Within DFT-PBE, the (11-20) surface of MoP in P-6m2 (9.7 Å film) is found to have an electronic density of states near the Fermi level (within about 0.2 eV) of 0.900 states/eV per atom.
Within DFT-PBE, the (010) surface of Ta2NbCN2 in Amm2 (4.6 Å film) is found to have a surface energy of 3.19 J/m2.